First-principles data

We ran TM on Al on the Sc site (AlSc) in wolframite-type ScNbO$_{4}$ (#13) (1 in every 4 substituted) (remark: doubtful: it includes the strain energy of another functional's geometry) and found that its substitutional energy is 1.94 eV.

We ran r2SCAN+SOC on K on the Cs site (KCs) in tetragonal Cs$_{2}$SbOF$_{5}$ (#107) (1 in every 8 substituted) and found that its substitutional energy is 0.28 eV.

When Co substituting for Li in K2LiSb (Cmcm) (1 in 8) is calculated with r2SCAN+rVV10, the substitutional energy is 1.63 eV.

When C on the N site (CN) (next to 1 Ti and 5 Zr) in tetragonal Zr$_{3}$TiN$_{4}$ (#139) (1 in every 16 substituted) is calculated with r²SCAN, the substitutional energy is 1.48 eV.

We ran PET-OMat-S (machine-learned potential) on Ag on the Fe site (AgFe) in CsCl-type CoFe (1 in every 16 substituted) and found that its substitutional energy is 1.23 eV.

We ran HSE06 on Pb on the Ag site (PbAg) in trigonal BaCaAg$_{2}$As$_{2}$ (#164) (1 in every 8 substituted) (remark: doubtful: it includes the strain energy of another functional's geometry) and found that its substitutional energy is 1.77 eV.

We ran LDA on Na on the Ni site (NaNi) in trigonal Ni$_{2}$In$_{3}$ (#164) (1 in every 12 substituted) (remark: doubtful: it includes the strain energy of another functional's geometry) and found that its substitutional energy is 1.64 eV.

We ran r2SCAN+rVV10 on Ag on the Ge site (AgGe) in trigonal GeSb$_{4}$S$_{7}$ (#164) (1 in every 4 substituted) (remark: doubtful) and found that its substitutional energy is 0.16 eV.

When Cl substituting for Te in Zr7Te (Fm-3m) (1 in 4) is calculated with r²SCAN, the substitutional energy is 1.89 eV.

We ran MS2 on In substituting for Ga in GaAl5 (P-3m1) (1 in 4) (remark: doubtful: it includes the strain energy of another functional's geometry) and found that its substitutional energy is 0.53 eV.

We ran SevenNet-0+D3(BJ) (machine-learned potential) on Cl on the S site (ClS) in orthorhombic MgCdSTe (#24) (1 in every 8 substituted) and found that its substitutional energy is -0.56 eV.

When Cu on the Al site (CuAl) in sodalite-type Ca$_{4}$Al$_{6}$O$_{13}$ (1 in every 12 substituted) is calculated with r2SCAN+rVV10, the substitutional energy is 7.41 eV.

When Sb on the W site (SbW) in hexagonal WMo$_{3}$Se$_{8}$ (#187) (1 in every 4 substituted) is calculated with optB86b-vdW (remark: doubtful: it includes the strain energy of another functional's geometry), the substitutional energy is 4.62 eV.

We ran rev-vdW-DF2 on Cd on the Hg site (CdHg) (9-fold site) in triclinic CsHg (#2) (1 in every 16 substituted) (remark: doubtful: it includes the strain energy of another functional's geometry) and found that its substitutional energy is 0.36 eV.

When Cu substituting for Pt (10-fold site) in Pt8Al2Si (P-1) (1 in 24) is calculated with r²SCAN, the substitutional energy is 0.26 eV.

We ran r²SCAN on P on the Se site (PSe) (6-fold site) in hexagonal Nb$_{3}$Se$_{4}$ (#176) (1 in every 24 substituted) and found that its substitutional energy is 0.11 eV.

We ran HSE06 on Li on the Si site (LiSi) in β-Si$_{3}$N$_{4}$ (1 in every 18 substituted) (remark: doubtful: it includes the strain energy of another functional's geometry) and found that its substitutional energy is 8.25 eV.

When Zr on the Hf site (ZrHf) in rhombohedral Hf$_{2}$NbMo$_{3}$ (#166) (1 in every 8 substituted) is calculated with TM (remark: doubtful: it includes the strain energy of another functional's geometry), the substitutional energy is 0.07 eV.

We ran PET-OMAD-S (machine-learned potential) on In on the Ti site (InTi) (7-fold site) in monoclinic Ti$_{3}$B$_{4}$ (#12) (1 in every 15 substituted) and found that its substitutional energy is 3.48 eV.

When W on the Ta site (WTa) (site 2 of 3) in monoclinic Ta$_{6}$NbN$_{7}$ (#6) (1 in every 12 substituted) is calculated with HSE06, the substitutional energy is 2.13 eV.

We ran PBEsol on Zn on the Ni site (ZnNi) (next to 4 Co and 8 Ni) in tetragonal CoNi$_{6}$Cu (#123) (1 in every 24 substituted) and found that its substitutional energy is -0.23 eV.

When Mn on the Cd site (MnCd) in orthorhombic Cd$_{2}$GeAs$_{4}$ (#62) (1 in every 8 substituted) is calculated with mBEEF (remark: doubtful: it includes the strain energy of another functional's geometry), the substitutional energy is -0.04 eV.

When Pb substituting for In in Y4Zn3In (R-3m) (1 in 4) is calculated with r2SCAN+SOC (remark: doubtful: it includes the strain energy of another functional's geometry), the substitutional energy is -0.09 eV.

When Br on the S site (BrS) (site 1 of 3) in triclinic HfSn$_{3}$S$_{4}$Se$_{4}$ (#1) (1 in every 12 substituted) is calculated with PET-MAD-S 1.6 (machine-learned potential) (remark: doubtful: it includes the strain energy of another functional's geometry), the substitutional energy is -0.66 eV.

We ran rev-vdW-DF2 on Te on the Sb site (TeSb) (site 4 of 4) in monoclinic CdIn$_{4}$Sb$_{4}$S (#8) (1 in every 12 substituted) (remark: doubtful: it includes the strain energy of another functional's geometry) and found that its substitutional energy is -0.23 eV.

We ran HSE06 on Re substituting for Mo (next to 8 W) in TaW3Mo4 (Pmmm) (1 in 16) and found that its substitutional energy is -0.27 eV.

We ran PET-OMat-S+D3(BJ) (machine-learned potential) on C on the N site (CN) (next to 4 Sc) in rhombohedral ScAlN$_{2}$ (#160) (1 in every 16 substituted) and found that its substitutional energy is 4.59 eV.

When Zn on the Li site (ZnLi) (site 1 of 2) in rhombohedral NaLi$_{2}$InF$_{6}$ (#146) (1 in every 8 substituted) is calculated with PBEsol, the substitutional energy is 3.79 eV.

When Co on the Pt site (CoPt) (next to 4 Pt and 8 W) in orthorhombic WPt (#38) (1 in every 18 substituted) is calculated with BEEF-vdW (remark: doubtful: it includes the strain energy of another functional's geometry), the substitutional energy is 0.73 eV.

We ran r2SCAN+rVV10 on N on the C site (NC) (site 3 of 5) in trigonal Nb$_{2}$Si$_{3}$C$_{5}$ (#156) (1 in every 20 substituted) and found that its substitutional energy is -2.03 eV.

We ran vdW-DF-cx on Au substituting for Pt (next to 8 Pt and 4 Y) in YCrPt6 (P4/mmm) (1 in 24) (remark: doubtful: it includes the strain energy of another functional's geometry) and found that its substitutional energy is 0.40 eV.

When Ga on the Hg site (GaHg) (next to 4 Te) in triclinic Hg$_{2}$Zn$_{5}$Se$_{2}$Te$_{5}$ (#1) (1 in every 4 substituted) is calculated with r²SCAN, the substitutional energy is 0.38 eV.